DFT results

formula, system, theory, remark, harmonic frequency [cm⁻¹]
alpha-cristobalite SiO2 (101) surface carrying 4.9 × 10¹⁴ single silanols/cm², "gain peak (mostly the O-H stretch of weakly hydrogen-bonded OH bonded to Si; the higher in wavenumber of 2 such) in the infrared difference spectrum (after less before, reacting groups only, field normal to the surface, 20 cm-1 line width) of the step O-MoCl4* + BEt3 → O-MoEtCl3* + BEt2Cl (earlier: MoCl5 binds at O-H and loses Cl as HCl), 1.6 nm² surface cell", r2SCAN+rVV10, such values missed their lab check in r2SCAN+rVV10; the product may have lower forms, 3762